| Crystal | Symmetry | Method | Remark | Energy of mixing ΔE_mix (reference states: CaMnCl6 and CaMnBr6, both in space group C2) [meV/atom] |
|---|---|---|---|---|
| CaMnBrCl5 | P1 | DFT-LDA | doubtful: it includes the strain energy of another functional's geometry | -1.234 |
| MnCaBr4Cl2 | C2 | DFT-LDA | doubtful: it includes the strain energy of another functional's geometry | -8.348 |